compound; system; functional; remark; result
cleavage of the In–Sb bond by aqueous OH⁻ in the InCl2(H2O)-SbH2 cluster model of InSb; with 3 extra water molecules treated explicitly, 1 mol L⁻¹ etchant, via hydrolysis; LC-ωPBE-D3(BJ)/SMD//B3LYP-D4; "this method missed its lab check; includes the metal's uptake of water; the metal may hold too few waters"; "ΔG of the reactant complex vs. separated reactants (25 °C) -35.8 kJ/mol; Gibbs energy of the intermediate relative to the separated reactants (with the bond broken and no new group other than water on the metal, 25 °C) 65.9 kJ/mol; ΔG of TS2 vs. separated reactants (H transfer, 25 °C) 84.8 kJ/mol; Gibbs energy ΔG of the post-reactive complex relative to the reactants at infinite separation (25 °C) 12.2 kJ/mol"
Si–O bond cleavage in Si(OH)3-OB(OH)3⁻ (borosilicate glass cluster model) by HF in aqueous solution; associative pathway, 3 additional explicit waters, etchant concentration 1 mol/L; r2SCAN-D4/SMD//B3LYP-D4; this method missed its lab check; "ΔG of the reactant complex vs. separated reactants (25 °C) -10.7 kJ/mol; G_rel of the Si–F bond-forming, H-transfer transition state TS1 (25 °C, zero at separated reactants) 47.1 kJ/mol; Gibbs free energy of the intermediate (adduct) relative to the separated reactants at 25 °C 6.0 kJ/mol; G_rel(TS2) at 25 °C (Si–O bond rupture, isolated reactants = 0) 11.6 kJ/mol; Gibbs energy ΔG of the post-reactive complex relative to the reactants at infinite separation (25 °C) -19.0 kJ/mol"
aqueous V-O scission with the HF/H3O⁺ pair as the etchant (VO(OH)2-OVO(OH)2 cluster for V2O5); 1 M pre-complexed etchant, +3 explicit H2O, new metal-ligand bond forms first; LC-ωPBE-D3(BJ)/SMD//B3LYP-D4; "this method missed its lab check; includes the metal's uptake of water; the metal may hold too few waters; forms with a further bridge, which can be much lower, were left out"; "ΔG of the reactant complex vs. separated reactants (25 °C) 27.3 kJ/mol; G_rel of the V–F bond-forming, H-transfer transition state TS1 (25 °C, zero at separated reactants) 46.0 kJ/mol; ΔG for forming the first intermediate, with the bond unbroken and a new non-water ligand on the metal, from the separate reactants at 25 °C 11.7 kJ/mol; ΔG of TS2 vs. separated reactants (H transfer, 25 °C) 31.8 kJ/mol; Gibbs energy of the 2nd intermediate with respect to the infinitely separated reactants at 25 °C (bond retained, new group other than water coordinated to the metal) 31.5 kJ/mol; Gibbs free energy of TS3 (V-O bond cleavage) relative to the separated reactants at 25 °C 43.9 kJ/mol"
germanium Ge-Ge bond oxidation (aqueous, oxidizer H2SO5, cluster model GeH2(GeH3)-GeH3); 3 additional explicit water molecules, 1 M preassociated etchant, single-step oxidation; ωB97M-V/C-PCM//B3LYP-D4; this method missed its lab check; "ΔG of the reactant complex vs. separated reactants (25 °C) 31.5 kJ/mol; Gibbs energy ΔG of the post-reactive complex relative to the reactants at infinite separation (25 °C) -342.2 kJ/mol"
NH3-induced splitting of the Si–N bond in a water-solvated silicon nitride cluster (Si(NH2)2F-NHSiH3); associative pathway, 3 additional explicit waters, etchant concentration 1 mol/L; r2SCAN-D4/SMD//B3LYP-D4; this method missed its lab check; "ΔG of the reactant complex vs. separated reactants (25 °C) 22.6 kJ/mol; Gibbs free energy at 25 °C of adduct intermediate Int1 referenced to the infinitely separated reactants 17.3 kJ/mol; ΔG of TS2 vs. separated reactants (H transfer, 25 °C) 14.6 kJ/mol; Gibbs free energy of the second intermediate (adduct) relative to the separated reactants at 25 °C -24.3 kJ/mol; free-energy change at 25 °C on going from the isolated reactants to the third transition state (formation of the Si-N bond) 43.1 kJ/mol; Gibbs free energy of the third intermediate (adduct) relative to the separated reactants at 25 °C 25.9 kJ/mol"
Si–O hydrolysis (cluster: Si(OSiH3)(OH)2-OSiH3, model for: SiO2, reagent and solvent: water); neat H₂O, associative path, 3 added explicit H₂O; r2SCAN-D4/SMD//B3LYP-D4; this method missed its lab check; "ΔG of the reactant complex vs. separated reactants (25 °C) 6.0 kJ/mol; Gibbs free energy at 25 °C of adduct intermediate Int1 referenced to the infinitely separated reactants 48.6 kJ/mol; Gibbs free energy of the second intermediate (adduct) relative to the separated reactants at 25 °C 77.9 kJ/mol; Gibbs free energy of the third intermediate (adduct) relative to the separated reactants at 25 °C 74.2 kJ/mol; Gibbs energy ΔG of the post-reactive complex relative to the reactants at infinite separation (25 °C) 18.4 kJ/mol"
the aqueous cleavage of the Si-O bond of Si(OH)3-OGa(OH)2(H2O) (a cluster model of a silicate of Ga) by OH⁻; 3 further explicit waters, etchant at 1 mol/L, associative path; r2SCAN-D4/SMD//B3LYP-D4; "this method missed its lab check; includes the metal's uptake of water; the metal may hold too few waters; forms with a further bridge, which can be much lower, were left out"; "ΔG of the reactant complex vs. separated reactants (25 °C) -76.8 kJ/mol; free energy of activation from the separated reactants to the first transition state at 25 °C (Si–O bond formation with 2 hydrogen transfers) 20.3 kJ/mol; Gibbs free energy of the intermediate (adduct) relative to the separated reactants at 25 °C -24.3 kJ/mol; G_rel(TS2) at 25 °C (Si–O bond rupture, isolated reactants = 0) -16.1 kJ/mol; Gibbs energy ΔG of the post-reactive complex relative to the reactants at infinite separation (25 °C) -63.2 kJ/mol"
Ge-Ge scission by H2O(l) (Ge model cluster: Ge(OH)3-GeH3); neat H₂O, associative path, 3 added explicit H₂O; ωB97M-V/C-PCM//B3LYP-D4; this method missed its lab check; "ΔG of the reactant complex vs. separated reactants (25 °C) 10.1 kJ/mol; Gibbs free energy at 25 °C of adduct intermediate Int1 referenced to the infinitely separated reactants 87.6 kJ/mol; G(TS2) − G(separated reactants) for the Ge–Ge bond-breaking step at 25 °C 159.6 kJ/mol; Gibbs energy of the 2nd intermediate with respect to the infinitely separated reactants at 25 °C (bond ruptured, new group attached to the centre) 162.9 kJ/mol; Gibbs free energy of TS3 (2 H transfers) relative to the separated reactants at 25 °C 162.7 kJ/mol; Gibbs energy ΔG of the post-reactive complex relative to the reactants at infinite separation (25 °C) 13.4 kJ/mol"
reaction of H3O⁺(aq) with the GeS2 model cluster GeH2(OH)-SGeH3 that hydrolyzes the Ge–S bond; 3 additional explicit water molecules, 1 M etchant, direct pathway without adduct formation; ωB97M-V/SMD//B3LYP-D4; "this method missed its lab check; probably too high, as the hydronium must stay beside the bond"; "ΔG of the reactant complex vs. separated reactants (25 °C) 28.8 kJ/mol; Gibbs free energy of the transition state (Ge–O formation, Ge–S cleavage, 2 H transfers) relative to the separated reactants at 25 °C 104.6 kJ/mol; Gibbs energy ΔG of the post-reactive complex relative to the reactants at infinite separation (25 °C) 52.4 kJ/mol"
the aqueous cleavage of the Si-Si bond of SiH(SiH3)2-SiH3 (a cluster model of silicon) by two HF; 3 further explicit waters, etchant at 1 mol/L, its parts already together, associative path; LC-ωPBE-D3(BJ)/SMD//B3LYP-D4; this method missed its lab check; "ΔG of the reactant complex vs. separated reactants (25 °C) 30.4 kJ/mol; free energy of activation from the separated reactants to the first transition state at 25 °C (Si–F bond formation with 2 hydrogen transfers) 125.1 kJ/mol; Gibbs free energy of the intermediate (adduct) relative to the separated reactants at 25 °C 109.4 kJ/mol; free energy of the second transition state (Si–Si bond breaking with hydrogen transfer) with respect to the isolated reactants at 25 °C 148.6 kJ/mol; Gibbs energy ΔG of the post-reactive complex relative to the reactants at infinite separation (25 °C) -21.3 kJ/mol"
hydrolysis of Si(OH)3–OSiH3 (a cluster mimicking SiO2) at the Si–O bond promoted by NH3(aq); associative pathway, 3 additional explicit waters, etchant concentration 1 mol/L; PBE0-D3(BJ)/SMD//B3LYP-D4; this method missed its lab check; "ΔG of the reactant complex vs. separated reactants (25 °C) 3.0 kJ/mol; G_rel of the Si–O bond-forming, H-transfer transition state TS1 (25 °C, zero at separated reactants) 56.1 kJ/mol; Gibbs free energy of the intermediate (adduct) relative to the separated reactants at 25 °C 40.0 kJ/mol; G_rel(TS2) at 25 °C (Si–O bond rupture, isolated reactants = 0) 59.0 kJ/mol; Gibbs energy ΔG of the post-reactive complex relative to the reactants at infinite separation (25 °C) 10.7 kJ/mol"
aqueous cleavage of the Sn-O bond of Sn(CH3)(OH)2-OSn(OH)2CH3 (a cluster model of a tin-oxo resist) by HO2⁻ (keeping its O-O bond); 3 additional explicit water molecules, 1 M etchant, pathway in which the metal first binds the incoming group; PBE0-D3(BJ)/SMD//B3LYP-D4; "this method missed its lab check; includes the metal's uptake of water; the metal may hold too few waters; forms with a further bridge, which can be much lower, were left out"; "ΔG of the reactant complex vs. separated reactants (25 °C) -32.6 kJ/mol; ΔG_TS1 relative to the sum of the isolated reactants (Sn–O bond making, T = 25 °C) -21.5 kJ/mol; ΔG for forming the first intermediate, with the bond unbroken and a new non-water ligand on the metal, from the separate reactants at 25 °C -27.2 kJ/mol; Gibbs free energy of TS2 (2 H transfers) relative to the separated reactants at 25 °C -13.3 kJ/mol; Gibbs energy of the 2nd intermediate with respect to the infinitely separated reactants at 25 °C (bond retained, new group other than water coordinated to the metal) -38.0 kJ/mol; Gibbs energy ΔG of the post-reactive complex relative to the reactants at infinite separation (25 °C) -22.1 kJ/mol"